First-principles data

We ran DFT (r2SCAN) on Lu2Co2Al (Immm) and found that its density of states N(E) averaged over approximately E_F ± 0.2 eV is 0.727 states/eV per atom.
We ran DFT (r2SCAN) on cubic Ta₆GaSi (Pm3̄) and found that its density of states N(E) averaged over approximately E_F ± 0.2 eV is 1.168 states/eV per atom.
When orthorhombic Zr₂AgAl (Pmm2) (same cell size and shape as Zr₂AgIn) is calculated with DFT (LDA), the density of states N(E) averaged over approximately E_F ± 0.2 eV is 0.763 states/eV per atom and the mean Fermi speed is 2.981 10⁵ m/s.
When cubic SrYIr₄ (F4̄3m) (same cell size and shape as CaYIr₄) is calculated with DFT (r2SCAN), the density of states N(E) averaged over approximately E_F ± 0.2 eV is 0.870 states/eV per atom, the isotropically averaged Drude plasma energy is 3.480 eV and the bulk resistivity × MFP, directional mean is 13.04 10⁻¹⁶ Ω m².
We ran hybrid DFT (HSE06) on Ni2In2Sb (P-3m1) (on the lattice of Au2In2Sb) and found that its density of states N(E) averaged over approximately E_F ± 0.2 eV is 0.443 states/eV per atom.
When monoclinic TaMoW₂ (P2/m) is calculated with WC, the density of states N(E) averaged over approximately E_F ± 0.2 eV is 0.384 states/eV per atom and the mean Fermi speed is 7.462 10⁵ m/s.
When Nb2Pt (I4/mcm) (+1.6% biaxial strain in the (001) plane) is calculated with HISS+SOC, the density of states N(E) averaged over approximately E_F ± 0.2 eV is 0.548 states/eV per atom, the energy difference ΔE with respect to the unstrained lattice is 14.07 meV/atom and the ⟨σ_∥⟩ (tension positive) is 7.887 GPa.
When orthorhombic YGe₃ (Cmcm) ((010) plane strained biaxially by +1.6%) is calculated with DFT (r2SCAN), the density of states N(E) averaged over approximately E_F ± 0.2 eV is 0.312 states/eV per atom, the energy difference ΔE with respect to the unstrained lattice is 5.386 meV/atom and the ⟨σ_∥⟩ (tension positive) is 2.548 GPa.
We ran DFT (PBEsol) on orthorhombic SnPbGe₂ (Pmc2₁) and found that its density of states N(E) averaged over approximately E_F ± 0.2 eV is 0.099 states/eV per atom.
We ran vdW-DF3-opt2 on HfZrTiTe6 (P3m1) and found that its density of states N(E) averaged over approximately E_F ± 0.2 eV is 0.396 states/eV per atom.
We ran DFT (PBEsol) on orthorhombic BaAuSi (Pmma) (remark: doubtful) and found that its density of states N(E) averaged over approximately E_F ± 0.2 eV is 0.419 states/eV per atom.
When rhombohedral CrMo₃Ru₂ (R3̄m) ((112̄0) plane strained biaxially by -1.2%) is calculated with HISS, the density of states N(E) averaged over approximately E_F ± 0.2 eV is 0.482 states/eV per atom, the energy difference ΔE with respect to the unstrained lattice is 6.537 meV/atom and the ⟨σ_∥⟩ (tension positive) is -6.174 GPa.
When ZrAgPdAl (F-43m) is calculated with DFT (r2SCAN), the density of states N(E) averaged over approximately E_F ± 0.2 eV is 0.383 states/eV per atom, the mean Fermi speed is 4.972 10⁵ m/s, the isotropically averaged Drude plasma energy is 3.866 eV and the bulk resistivity × MFP, directional mean is 17.61 10⁻¹⁶ Ω m².
We ran DFT (PBEsol) on Y2IrPdC (P4/mmm) and found that its density of states N(E) averaged over approximately E_F ± 0.2 eV is 0.421 states/eV per atom, its isotropic shear modulus μ (Hill approximation) is 59.07 GPa, its modulus of elasticity (Hill average) is 154.5 GPa, its stiffness matrix element C11 is 221.6 GPa, its stiffness matrix element C12 is 49.07 GPa and its stiffness matrix element C13 is 65.55 GPa.
We ran DFT (PBEsol) on LaNiAl4Ge2 (R-3m) and found that its density of states N(E) averaged over approximately E_F ± 0.2 eV is 0.234 states/eV per atom, its isotropic shear modulus μ (Hill approximation) is 53.98 GPa, its modulus of elasticity (Hill average) is 134.9 GPa, its stiffness matrix element C11 is 169.2 GPa, its stiffness matrix element C12 is 52.60 GPa and its stiffness matrix element C13 is 50.35 GPa.
We ran DFT (r2SCAN) on orthorhombic Be₃HgS₄ (Cmmm) and found that its density of states N(E) averaged over approximately E_F ± 0.2 eV is 0.036 states/eV per atom.
We ran DFT (r2SCAN) on tetragonal ordered Ti₀.₂Zr₀.₈ (I4/m) and found that its density of states N(E) averaged over approximately E_F ± 0.2 eV is 1.391 states/eV per atom, its isotropically averaged Drude plasma energy is 4.282 eV, its unscreened plasma energy in the basal plane is 4.309 eV, its bare c-axis plasma frequency ω_p,c is 4.228 eV, its bulk resistivity × MFP, directional mean is 9.921 10⁻¹⁶ Ω m² and its in-plane ρλ product is 10.08 10⁻¹⁶ Ω m².
We ran optB88-vdW on orthorhombic ZrTa₃C₄ (Cmmm) and found that its density of states N(E) averaged over approximately E_F ± 0.2 eV is 0.301 states/eV per atom.
We ran DFT (LDA) on trigonal AlB₂Sb₃ (P3m1) and found that its density of states N(E) averaged over approximately E_F ± 0.2 eV is 0.153 states/eV per atom.
We ran r2SCAN+rVV10 on hexagonal Ni₆BSi₂ (P6̄2m) and found that its density of states N(E) averaged over approximately E_F ± 0.2 eV is 0.432 states/eV per atom.
We ran DFT (r2SCAN) on rhombohedral MgHfAs₂ (R3̄m) and found that its density of states N(E) averaged over approximately E_F ± 0.2 eV is 0.144 states/eV per atom.
When Hf4InPtN2 (P-6m2) is calculated with BEEF-vdW, the density of states N(E) averaged over approximately E_F ± 0.2 eV is 0.516 states/eV per atom.
We ran hybrid DFT (HSE06) on tetragonal PtPdCu₆ (P4/mmm) (same cell size and shape as PtNiCu₆) and found that its density of states N(E) averaged over approximately E_F ± 0.2 eV is 0.280 states/eV per atom.
We ran r2SCAN+SOC on Nb5Ir (Cmmm) and found that its density of states N(E) averaged over approximately E_F ± 0.2 eV is 0.541 states/eV per atom.